First-principles data

r2SCAN+rVV10 predicts that Pca2₁ Hf₀.₅Zr₀.₅O₂ with 12.5% Sc on cation sites, compensated by vacancies on 3.12% of O sites ((111) film, -2% biaxial strain, Hf₁₄Zr₁₄Sc₄O₆₂ SQS cell, homogeneous polarization switching via the tetragonal phase) (remark: the polar phase is strongly distorted) has a mean anion displacement relative to the cations of 0.441 Å and an effective charge of an anion over its travel of -1.97 e. r2SCAN+rVV10 predicts that ZrO₂ in space group Pca2₁ (No. 29) ((011) film, 0% biaxial strain, homogeneous switching with exchange of the polar and spacer layers) has a mean anion displacement relative to the cations of 0.576 Å and an effective charge of an anion over its travel of -1.97 e. r2SCAN+rVV10 predicts that Ba- and Ta-codoped o-ZrO₂ (Pca2₁), Ba at 3.12% and Ta at 6.25% of the cation sublattice (mechanically free, single SQS configuration Zr₂₉Ta₂BaO₆₄, uniform polarization flip, spacer layers turn polar and polar layers turn into spacers) has a mean anion displacement relative to the cations of 0.579 Å and an effective charge of an anion over its travel of -1.97 e. r2SCAN+rVV10 predicts that polar orthorhombic (Pca21) ZrO2 with N on 3.12% of the anion sites and compensating vacancies on 1.56% of the O sites ((001) film at +2% biaxial strain, Zr32O61N2 cell, uniform polarization reversal with oxygen crossing the cation planes, through Pbcm) has a mean anion displacement relative to the cations of 0.741 Å and an effective charge of an anion over its travel of -2.07 e. r2SCAN+rVV10 predicts that Pca2₁ Hf₀.₅Zr₀.₅O₂ with 3.12% Be on cation sites, compensated by vacancies on 1.56% of O sites (biaxially strained (+2%) (001) film, single Zr₁₆Hf₁₅BeO₆₃ SQS, coherent polarization reversal by exchange of the polar and nonpolar spacer layers) has a mean anion displacement relative to the cations of 0.461 Å and an effective charge of an anion over its travel of -1.93 e. r2SCAN+rVV10 gives polar orthorhombic (Pca21) Hf0.5Zr0.5O2 with Sn on 6.25% of the cation sites ((111) film at -2% biaxial strain, one quasi-random Hf15Zr15Sn2O64 cell, uniform polarization reversal with the polar and spacer layers swapping roles) a mean anion displacement relative to the cations of 0.594 Å and an effective charge of an anion over its travel of -1.96 e. r2SCAN+rVV10 gives polar o-ZrO₂ co-doped with cation-site La (6.25%) and anion-site H (3.12%) (zero stress, single Zr₃₀La₂O₆₂H₂ SQS, homogeneous polarization switching via the tetragonal phase) a mean anion displacement relative to the cations of 0.539 Å and an effective charge of an anion over its travel of -1.90 e.